Computed values

tetragonal Ir<sub>3</sub>Si(001)/rhombohedral BiAlO<sub>3</sub>(11-20) stack by r2SCAN+rVV10 => shortest interatomic distance across the interface 1.66 Å